Calculated properties

compound, space group, system, theory, remark, result
monoclinic HfO2, P21/c, "Co migration by the interstitial mechanism, path: the lowest for long-range travel along one line, charge +2", r²SCAN, a change of spin could lower the barrier; not checked against measurements, migration energy 3.36 eV
CW, P-6m2, "vacancy-mediated Ni diffusion, W-site substitutional–vacancy pair, vacancy also on the W site", HSE06 on r2SCAN geometries, not checked against measurements; a hybrid on so coarse a k-mesh is unreliable in a metal; activation energies built on it missed their lab check, activation energy for migration within the (001) plane 3.63 eV
the Al adatom on fcc Al(111), -, "in a larger cell of 150 sites, ideal cut", r²SCAN, this method missed its lab check, migration energy 0.04 eV
NTa2, P-31m, "vacancy-mediated Ti diffusion, Ta-site substitutional–vacancy pair, vacancy also on the Ta site", optB86b-vdW on r2SCAN geometries, not checked against measurements; activation energies built on it missed their lab check, "activation energy for migration within the (001) plane 3.42 eV; upper bound on the barrier to 3D long-range migration, Em 4.01 eV; energy of the highest solute–vacancy exchange transition state above the lowest-energy solute–vacancy pair 3.42 eV"
CoSi2, Fm-3m, "vacancy-mediated Mg diffusion, Si-site substitutional–vacancy pair, vacancy also on the Si site", r²SCAN, not checked against measurements; an upper bound; activation energies built on it missed their lab check, migration barrier in all three dimensions 2.01 eV; energy of the highest solute–vacancy exchange transition state above the lowest-energy solute–vacancy pair 0.62 eV
Al3Ni5, Cmmm, "Al vacancy, in the setting with a < b", r²SCAN, this method missed its lab check on diffusion in compounds, "migration barrier along b 2.15 eV; activation energy Q for diffusion ∥ b, defect formation energy plus migration barrier, stoichiometric compound at 300 °C 3.68 eV; migration energy Em (∥ c) 1.43 eV; defect formation energy plus migration barrier along the c axis, stoichiometric crystal at 300 °C 2.96 eV"
cubic In2O3, -, "B hopping between interstitial positions, path: the lowest for long-range travel, charge +3", GGA-PBEsol, not checked against measurements, migration energy 1.70 eV
rutile SnO2, P42/mnm, "Ga migration by the interstitial mechanism, path: the lowest for long-range travel along one line, charge +3", GGA-PBEsol, not checked against measurements, "migration energy 0.12 eV; volume of migration, defined as +∂Em/∂p 2.1 Å³; biaxial strain sensitivity of the activation energy for migration, (001) plane, tension positive -16 meV/%; change in migration barrier per unit tensile strain, uniaxial stress along [100] -3 meV/%"
the Zr adatom on Si-terminated C49 ZrSi2(021), -, ideal cut, GGA-PBEsol, "the same calculation in r2SCAN missed its lab check on pure metals' adatoms; a lower form of the defect may exist; another, rearranged cut of this plane is lower; this ideal face wouldn't be stable in equilibrium", "Em (∥ [100]) 1.43 eV; activation energy Q for [100] diffusion, formation plus migration, at exact stoichiometry and 300 °C 3.30 eV"
NiAl, Pm-3m, Al vacancy, r²SCAN, this method missed its lab check on diffusion in compounds; its lowest form is Ni vacancy plus Ni on Al's site, "migration energy 2.06 eV; activation energy for diffusion (formation + migration), stoichiometric crystal at 300 °C 3.37 eV; Em relative to the lowest metastable minimum on the path 1.57 eV"
NZr, Fm-3m, Zn hopping between interstitial positions, RPBE on r2SCAN geometries, not checked against measurements, "migration barrier in all three dimensions 1.95 eV; transition-state solution energy of Zn, highest saddle, vs. elemental bulk Zn 9.72 eV; energy of the true interstitial relative to the lowest-energy configuration, in which it occupies a host site 0.89 eV; interstitial migration energy Em along a path that never takes a substitutional site 1.06 eV"
V_Ni on the Ni–Si-terminated L1_2 Ni3Si(110) surface, -, "bulk-truncated surface, most stable termination", GGA-PBEsol, the same calculation in r2SCAN missed its lab check on pure metals' adatoms, "Em (∥ [001]) 1.04 eV; activation energy Q for [001] diffusion, formation plus migration, at exact stoichiometry and 300 °C 1.54 eV"
HfN, Fm-3m, "vacancy-mediated Al diffusion, Hf-site substitutional–vacancy pair, vacancy also on the Hf site", RPBE on r2SCAN geometries, not checked against measurements; activation energies built on it missed their lab check, migration barrier in all three dimensions 3.92 eV; energy of the highest solute–vacancy exchange transition state above the lowest-energy solute–vacancy pair 1.79 eV
MgO, Fm-3m, "B migration by the interstitial mechanism, path: the lowest for long-range travel, charge +3", HSE, not checked against measurements, "migration energy 2.63 eV; volume of migration, defined as +∂Em/∂p 5.9 Å³; dE_m/dε for in-plane biaxial strain, (001) plane (ε > 0 in tension, min. over orientations) -293 meV/%; rate of change of the diffusion barrier with equibiaxial tensile strain in the (001) plane, highest value over orientations 21 meV/%; smallest signed change in migration barrier per unit tensile strain over all orientations, uniaxial stress along [110] -223 meV/%; max. dE_m/dε over orientations (uniaxial stress ∥ [110], tensile ε > 0) 14 meV/%"
Si3Ti5, P63/mcm, "vacancy-mediated Zn diffusion, Ti-site substitutional–vacancy pair, vacancy also on the Ti site", r²SCAN, not checked against measurements; activation energies built on it missed their lab check, "Em along [001] 2.58 eV; upper bound on the barrier to 3D long-range migration, Em 2.87 eV"
diffusion of the Sc self-interstitial along the coincidence interface of Al3Sc(111) with two sheets of graphene, -, "commensurate 3:16 surface cells, θ = 30°, ε(graphene) = 1.8%, 1.8%", rev-vdW-DF2, the same calculation in r2SCAN missed its lab check; an idealized interface, activation energy for migration along [10-1] 0.81 eV; activation energy for migration along [-12-1] 0.81 eV
Si2W, I4/mmm, "vacancy-mediated Mg diffusion, Si-site substitutional–vacancy pair, vacancy also on the Si site", PBEsol on r2SCAN geometries, not checked against measurements; activation energies built on it missed their lab check, "activation energy for migration within the (001) plane 0.77 eV; upper bound on the barrier to 3D long-range migration, Em 2.03 eV; energy of the highest solute–vacancy exchange transition state above the lowest-energy solute–vacancy pair 0.40 eV"
monoclinic O2Zr, -, "Mn hopping between interstitial positions, path: the lowest for long-range travel along one line, charge +3", GGA-PBEsol, not checked against measurements, migration energy 2.64 eV
Si2Ta, P6222, Si self-interstitial, GGA-PBEsol, the same calculation in r2SCAN missed its lab check on diffusion in compounds, "migration barrier in the basal plane 0.45 eV; activation energy for diffusion in the basal plane (formation + migration), stoichiometric crystal at 300 °C 4.68 eV; basal-plane migration barrier relative to the lowest metastable state on the path 0.15 eV; migration energy Em (∥ c) 0.45 eV; defect formation energy plus migration barrier along the c axis, stoichiometric crystal at 300 °C 4.68 eV; migration energy along c, referenced to the lowest-energy metastable state on the migration path 0.15 eV"
Ru_ad on hcp Ru(11-21), -, "bulk-truncated surface, enlarged supercell with 140 sites", RPBE, the same calculation in r2SCAN missed its lab check; this ideal face wouldn't be stable in equilibrium, Em (∥ [1-10]) 0.94 eV; Em (⊥ [1-10]) 0.94 eV
V_Cu at the fcc Cu(110) surface, -, "bulk-truncated surface, enlarged supercell with 160 sites", r²SCAN, this method missed its lab check on pure metals' adatoms, Em (∥ [-110]) 0.63 eV; Em (⊥ [-110]) 0.84 eV
CuAu-type In0.5Ga0.5As, -, "Si hopping between interstitial positions, an ordered alloy, path: the lowest for long-range travel within one plane, charge +2", HSE, not checked against measurements, migration energy 0.87 eV
diamond-cubic Ge, Fd-3m, "As migration by the interstitial mechanism, path: the lowest for long-range travel, charge +1", HSE, -, migration energy 0.21 eV
diffusion of the Co self-interstitial along the coincidence interface of Si-terminated CoSi2(111) with two sheets of graphene, -, "commensurate 3:7 surface cells, θ = 10.9°, ε(graphene) = 0.1%, 0.1%", RPBE+D4, the same calculation in r2SCAN missed its lab check; an idealized interface; not relaxed in its magnetic state; a lower path may exist, activation energy for migration along [-101] 2.07 eV; activation energy for migration along [1-21] 2.07 eV